[r²SCAN+D3(BJ)] ThK2I2Br4 [C2/m]: volume = 43.1 A^3/atom